Computed values

Crystal, Symmetry, Method, Volume per atom [Å³ per atom]
RuTaCN, Amm2, BEEF-vdW, 10.7
CdTlF6, "P-1, triclinic", BEEF-vdW, 16.9